Simulation summary

Calculations on an O atom (bonded to 1 In, 1 Ga and 1 Zn; 2.63 Å from the defect) at interstitial H (charge -1; as a hydroxyl; nearest metals In at 2.6 Å, Zn at 2.6 Å, Ga at 2.7 Å, In at 2.7 Å and In at 2.7 Å) in a-InGaZnO4 with r²SCAN (remark: such values missed their lab check; a learned potential made the glass; metals trap two of the electrons, and in HSE06 such forms are almost never as stable as charge +1; the sign means little, as η is near 1) yield an electric quadrupole coupling constant C_Q of the O-17 nucleus of -3.34 MHz and an EFG tensor asymmetry of 0.96. With HSE06-D3(BJ)//r2SCAN+rVV10, we obtain for the etch step F2(g) → F (on a further Si) + F (on its neighbour Si and a further Si), with the surface's Si-Si parted (the first reaction of F2 near the Si-Si back bond of (*Si)3SiF) on Si(111) covered by 1 ML F (one per top Si atom) (lateral cell area of 1.15 nm²) (remark: r2SCAN+rVV10 missed its lab check on barriers; another bond may react more easily) an activation energy E_a, referenced to the adsorbed state of 0.39 eV, an E_TS relative to the separated reactants of 0.35 eV, an E_a,rev of 5.66 eV and an overall energy barrier (largest energy rise from any state to any later state) of 0.39 eV. Calculations on a Cu substitutional on Si in alpha-quartz SiO2 (P3221) (charge +1, spin 2, about C2 symmetry, nucleus: O with 2 Si at 1.59 to 1.63 Å, 4.29 Å from the atom with the most spin, mean of 2 alike) with HSE (remark: a lower, rearranged state exists) yield a local p-channel spin population (PAW-sphere projection) of 0.048 electrons. Calculations on COOH* dissociation to COH* + O* at the (0001) surface of ruthenium with rev-vdW-DF2 yield a breaking O-C bond distance at the TS of 1.81 Å, a ν_imag of the transition state (magnitude, slab frozen) of 536 1/cm, a q_ads(TS), net Bader charge of -0.84 e and a ZPE correction to the forward barrier of -0.09 eV. Calculations on a surface F atom (bonded to Hf, and to Al of the adsorbate; 0.4 Å below the adsorbate-free surface's top heavy atom) beside reacted AlMe3 (split into CH3Al (on F) and C2H6 (with no bond to the surface)) on F-terminated m-HfO2(-111) (18.3 F nm⁻²) (adsorbate coverage of 0.76 per nm²) with r2SCAN on r2SCAN+rVV10 geometries (remark: the surface is metastable, as it has a lower form; other products may be lower; less sure, as electrons probably drifted into a level that the hole pulls down) yield a Bader charge on core-ionised F, counting the hole's positive charge of -0.04 e.